compound, symmetry, system, method, remark, electron effective mass [m0]
Cd₄ZnSeTe₄, R3m, -, DFT (r2SCAN), -, 0.10
C₁₇H₁₅NS₄, P1, -, PBEsol+D3(BJ), -, 2.80
Tl₂SnSeTe, P2₁/m, -, BLYP, -, 0.20
GaBNP, C2/m, -, r2SCAN+rVV10, -, 0.43
CsLiSn₄Cl₁₀, I422, -, rev-vdW-DF2, -, 0.61
C₈H₆N₂O₂Se₄, P1̄, -, r2SCAN+D3(BJ), doubtful, 0.68
ScGa₂AlN₄, Pm, -, DFT (PBEsol), -, 0.28
In₃GaS₄, P3m1, in the unit cell of In₃GaSe₄, rev-vdW-DF2, -, 0.15
RuF₂Cl₂, Cmmm, -, rVV10, not the ground state, 2.26
Ge2Si3, Imma, +1% biaxial strain in the (010) plane, DFT (r2SCAN), doubtful, 0.22
NiPtO₄, P3̄m1, uniaxial strain ε = -1% along [0001], TM, doubtful: the gap is so narrow that the bands may be inverted, 1.15
Ag₂InAsS₄, Aem2, -, mBEEF, doubtful, 0.79
HgN₂, C2/m, -, DFT (r2SCAN), -, 0.21
BeCd3TeSe3, R3m, -, GLLB-SC, -, 0.14
C₈H₆Br₂N₂, Pca2₁, -, r2SCAN+rVV10, -, 1.68
C₂₂H₂₄S₂, P1̄, -, SOGGA, doubtful, 4.55